## monoclinic RhTe$_{2}$ (C2/m)
r²SCAN results
formation energy from the elements: -0.5 eV per atom

## orthorhombic CsAlGeTe$_{3}$ (Cmcm)
r²SCAN+rVV10 results
net magnetization: 0.0 μB/atom

## orthorhombic ZnSe$_{2}$O$_{5}$ (Pbcn)
HSE results
calculated min. direct gap: 4.41 eV

## orthorhombic Li$_{2}$BeGeO$_{4}$ (Pmn2$_{1}$)
r²SCAN results
volume: 9 Å³/atom

## tetragonal CaZn$_{4}$Ga$_{2}$Ge$_{2}$ (P4/mmm)
r²SCAN results
volume: 18 Å³/atom

## hexagonal HfZrGa (P6$_{3}$/mmc)
GGA-PBEsol results
calculated energy gap: 0.0 eV

## RbFeS2 (Immm)
r²SCAN+rVV10 results
volume: 26 Å³/atom

## monoclinic PdBrF (P2/c)
optB86b-vdW results
net magnetization: 0.0 μB/atom